Relaxed structures from a DFT study of the reaction AsH3(g) → AsH2* + H* (dissociative adsorption; AsH2 goes to the Ga atom and H to the As atom) at two bonded surface atoms (bare Ga and bare As) on clean GaAs(111)A-2×2

They can include metastable forms and reference structures, such as a clean host or a free molecule. Learned potentials proposed many of the starting structures, and made any amorphous part.

A slab (As49Ga45H12), relaxed in r2SCAN+rVV10 with the first 33 atoms held:
106
Lattice="13.834 0 0 6.917 11.9806 0 0 0 30" pbc="T T F"
H 6.917 0 6
H 3.458 1.997 6
H 10.375 1.997 6
H 13.834 3.994 6
H 3.459 5.99 6
H 10.376 5.99 6
H 6.917 7.987 6
H 10.376 9.984 6
H 17.293 9.984 6
As 0 0 7.53
As 6.917 0 7.53
As 3.458 1.997 7.53
As 10.375 1.997 7.53
As 6.917 3.994 7.53
As 13.834 3.994 7.53
As 3.459 5.99 7.53
As 10.376 5.99 7.53
As 6.917 7.987 7.53
As 13.834 7.987 7.53
As 10.376 9.984 7.53
As 17.293 9.984 7.53
Ga 2.306 0 8.345
Ga 9.223 0 8.345
Ga 5.764 1.997 8.345
Ga 12.681 1.997 8.345
Ga 2.306 3.994 8.345
Ga 9.223 3.994 8.345
Ga 5.764 5.99 8.345
Ga 12.681 5.99 8.345
Ga 9.223 7.987 8.345
Ga 16.14 7.987 8.345
Ga 5.764 9.984 8.345
Ga 12.681 9.984 8.345
As 2.361 0.002 10.794
As 9.221 0.001 10.766
As 5.737 1.95 10.796
As 12.652 2.044 10.792
As 2.306 3.994 10.767
As 9.276 3.994 10.795
As 12.654 5.944 10.795
As 5.737 6.036 10.795
As 9.223 7.989 10.766
As 16.195 7.986 10.792
As 5.737 9.938 10.795
As 12.654 10.032 10.794
Ga 11.545 0.001 11.563
Ga 8.059 2.014 11.568
Ga 14.975 1.98 11.56
Ga 4.63 3.993 11.568
Ga 8.061 5.975 11.562
Ga 14.978 6.007 11.563
Ga 11.548 7.989 11.563
Ga 8.061 10.002 11.563
Ga 14.979 9.965 11.56
Ga 4.612 0.001 11.725
Ga 11.528 3.994 11.72
Ga 4.612 7.986 11.72
As 11.511 0.002 14.017
As 1.161 2.01 14.01
As 8.073 1.981 14.022
As 4.595 3.989 14.022
As 8.077 6.003 14.014
As 14.996 5.977 14.017
As 11.514 7.99 14.016
As 8.078 9.974 14.016
As 14.994 9.998 14.009
As 4.611 0.001 14.143
As 11.527 3.994 14.139
As 4.612 7.987 14.138
Ga 13.833 0.004 14.791
Ga 6.917 3.994 14.798
Ga 13.837 7.989 14.79
Ga 3.442 2.013 14.932
Ga 10.359 1.977 14.925
Ga 13.86 3.991 14.918
Ga 3.449 5.966 14.924
Ga 10.363 6.014 14.918
Ga 6.944 7.988 14.919
Ga 10.364 9.964 14.926
Ga 17.278 10.005 14.918
Ga 13.857 11.974 14.93
As 13.833 0.009 17.291
As 6.927 4.016 17.286
As 13.837 7.993 17.291
Ga 2.483 0.008 17.435
As 10.229 1.758 17.417
Ga 12.594 2.159 17.435
As 3.303 2.252 17.398
Ga 9.406 4.01 17.439
As 14.13 4 17.407
As 3.321 5.747 17.417
Ga 12.598 5.842 17.43
Ga 5.684 6.16 17.438
As 10.238 6.255 17.407
As 7.215 8.003 17.407
Ga 16.32 7.994 17.435
As 10.231 9.739 17.417
Ga 19.51 9.838 17.43
Ga 12.597 10.144 17.434
As 17.148 10.242 17.406
As 14.133 11.976 17.396
Ga 5.685 1.861 17.605
As 5.832 2.035 20.293
H 7.177 2.071 20.973
H 5.25 0.93 21.14
H 5.215 3.175 21.065

A slab (As49Ga45H12), relaxed in r2SCAN+rVV10 with the first 33 atoms held:
106
Lattice="13.834 0 0 6.917 11.9806 0 0 0 30" pbc="T T F"
H 6.917 0 6
H 3.458 1.997 6
H 10.375 1.997 6
H 13.834 3.994 6
H 3.459 5.99 6
H 10.376 5.99 6
H 6.917 7.987 6
H 10.376 9.984 6
H 17.293 9.984 6
As 0 0 7.53
As 6.917 0 7.53
As 3.458 1.997 7.53
As 10.375 1.997 7.53
As 6.917 3.994 7.53
As 13.834 3.994 7.53
As 3.459 5.99 7.53
As 10.376 5.99 7.53
As 6.917 7.987 7.53
As 13.834 7.987 7.53
As 10.376 9.984 7.53
As 17.293 9.984 7.53
Ga 2.306 0 8.345
Ga 9.223 0 8.345
Ga 5.764 1.997 8.345
Ga 12.681 1.997 8.345
Ga 2.306 3.994 8.345
Ga 9.223 3.994 8.345
Ga 5.764 5.99 8.345
Ga 12.681 5.99 8.345
Ga 9.223 7.987 8.345
Ga 16.14 7.987 8.345
Ga 5.764 9.984 8.345
Ga 12.681 9.984 8.345
As 2.361 -0.001 10.793
As 9.222 0.001 10.766
As 5.737 1.951 10.795
As 12.654 2.045 10.794
As 9.278 3.995 10.794
As 16.138 3.995 10.767
As 12.653 5.944 10.796
As 5.735 6.037 10.792
As 9.223 7.987 10.767
As 16.193 7.987 10.795
As 5.737 9.938 10.795
As 12.654 10.029 10.795
Ga 11.547 0.001 11.563
Ga 1.144 1.978 11.56
Ga 8.061 2.015 11.563
Ga 4.629 3.994 11.563
Ga 8.057 5.974 11.56
Ga 14.976 6.007 11.568
Ga 11.547 7.986 11.568
Ga 8.061 10 11.563
Ga 14.978 9.968 11.563
Ga 4.612 -0.001 11.72
Ga 11.529 3.993 11.725
Ga 4.611 7.987 11.721
As 11.514 0.002 14.016
As 8.078 1.986 14.016
As 14.993 2.011 14.01
As 4.594 3.995 14.016
As 8.078 6.004 14.009
As 14.99 5.976 14.023
As 11.512 7.982 14.022
As 8.079 9.971 14.017
As 14.993 9.996 14.014
As 4.611 -0.001 14.138
As 11.529 3.994 14.143
As 4.61 7.987 14.139
Ga 0.003 0.002 14.791
Ga 6.916 3.997 14.79
Ga 13.833 7.988 14.8
Ga 6.943 0.002 14.919
Ga 3.443 2.017 14.918
Ga 10.364 1.976 14.926
Ga 13.857 3.988 14.932
Ga 10.359 6.005 14.929
Ga 17.276 5.97 14.924
Ga 6.943 7.985 14.919
Ga 10.366 9.959 14.925
Ga 17.279 10.007 14.919
As 13.837 0.007 17.291
As 6.915 4.003 17.29
As 13.843 8.01 17.289
Ga 2.486 0.007 17.436
As 7.216 0.017 17.408
As 10.232 1.752 17.418
Ga 5.676 1.852 17.429
Ga 12.597 2.159 17.434
As 3.314 2.256 17.406
Ga 9.398 4 17.434
As 14.132 3.992 17.399
As 17.146 5.752 17.416
Ga 5.678 6.154 17.435
As 10.219 6.245 17.394
As 7.213 7.995 17.409
Ga 16.324 8.003 17.438
As 10.239 9.741 17.417
Ga 5.681 9.836 17.43
Ga 12.602 10.155 17.439
As 17.154 10.249 17.407
Ga 12.603 5.857 17.604
As 12.63 5.994 20.299
H 11.947 4.862 21.026
H 11.923 7.108 21.029
H 13.881 5.999 21.142

A slab (As49Ga45H12), relaxed in r2SCAN+rVV10 with the first 33 atoms held:
106
Lattice="13.834 0 0 6.917 11.9806 0 0 0 30" pbc="T T F"
H 6.917 0 6
H 3.458 1.997 6
H 10.375 1.997 6
H 13.834 3.994 6
H 3.459 5.99 6
H 10.376 5.99 6
H 6.917 7.987 6
H 10.376 9.984 6
H 17.293 9.984 6
As 0 0 7.53
As 6.917 0 7.53
As 3.458 1.997 7.53
As 10.375 1.997 7.53
As 6.917 3.994 7.53
As 13.834 3.994 7.53
As 3.459 5.99 7.53
As 10.376 5.99 7.53
As 6.917 7.987 7.53
As 13.834 7.987 7.53
As 10.376 9.984 7.53
As 17.293 9.984 7.53
Ga 2.306 0 8.345
Ga 9.223 0 8.345
Ga 5.764 1.997 8.345
Ga 12.681 1.997 8.345
Ga 2.306 3.994 8.345
Ga 9.223 3.994 8.345
Ga 5.764 5.99 8.345
Ga 12.681 5.99 8.345
Ga 9.223 7.987 8.345
Ga 16.14 7.987 8.345
Ga 5.764 9.984 8.345
Ga 12.681 9.984 8.345
As 2.36 0 10.795
As 9.223 0.001 10.767
As 5.737 1.95 10.795
As 12.655 2.043 10.794
As 2.305 3.994 10.767
As 9.277 3.994 10.794
As 12.654 5.943 10.794
As 5.738 6.037 10.794
As 9.223 7.987 10.766
As 16.194 7.987 10.795
As 5.737 9.937 10.794
As 12.656 10.032 10.793
Ga 11.548 -0.001 11.564
Ga 1.144 1.98 11.565
Ga 8.061 2.014 11.565
Ga 4.631 3.993 11.563
Ga 8.06 5.973 11.564
Ga 14.977 6.007 11.564
Ga 11.55 7.989 11.56
Ga 8.061 10 11.564
Ga 14.979 9.967 11.564
Ga 4.612 -0.001 11.721
Ga 11.53 3.992 11.721
Ga 4.613 7.986 11.721
As 11.514 0 14.016
As 1.161 2.009 14.018
As 8.078 1.984 14.018
As 4.597 3.994 14.015
As 8.079 6.001 14.016
As 14.994 5.977 14.017
As 11.516 7.989 14.011
As 8.077 9.97 14.018
As 14.996 9.997 14.017
As 4.612 -0.001 14.139
As 11.53 3.991 14.137
As 4.613 7.986 14.139
Ga 0 -0.001 14.797
Ga 6.916 3.993 14.798
Ga 13.835 7.987 14.795
Ga 6.943 0 14.925
Ga 3.448 2.017 14.924
Ga 10.364 1.974 14.928
Ga 13.858 3.992 14.926
Ga 3.446 5.968 14.924
Ga 10.37 6.012 14.914
Ga 6.944 7.983 14.925
Ga 10.364 9.961 14.924
Ga 17.283 10.004 14.923
As 13.832 0.003 17.296
As 6.91 3.996 17.292
As 13.834 7.991 17.294
Ga 2.483 0 17.438
As 7.208 0.002 17.413
As 10.226 1.744 17.411
Ga 5.675 1.843 17.442
As 3.313 2.25 17.41
Ga 12.588 2.153 17.441
As 14.125 3.995 17.415
As 17.142 5.739 17.411
Ga 12.595 5.84 17.438
Ga 5.671 6.144 17.44
As 10.236 6.249 17.389
As 7.208 7.985 17.416
Ga 16.317 7.988 17.438
As 10.227 9.732 17.412
Ga 5.677 9.829 17.441
Ga 12.59 10.139 17.439
As 17.149 10.236 17.41
Ga 9.395 3.998 17.465
H 9.605 3.889 19.966
H 8.239 5.585 20.089
As 9.377 5.049 20.935
H 8.429 4.206 21.772
